Computed values

SnSi2(11-20) surface in P3m1, 6.2 Å film, hydrogen-capped by r2SCAN+rVV10 → conduction band minimum below the vacuum level 3.2 eV
Li8SiGeO8 in Amm2 by DFT-PBE → electron effective mass 0.65 m_0
Fe6PtPd in P4/mmm by DFT-r2SCAN → density of states within about 0.4 eV of the Fermi energy 0.868 states/eV per atom, spin polarisation near the Fermi level -70.86 %, largest atomic spin magnetic moment 2.970 μ_B
HfZrSe2Te2 in P2/m, 2D sheet, 2 layers by r2SCAN+D3(BJ) → calculated energy band gap 0.0 eV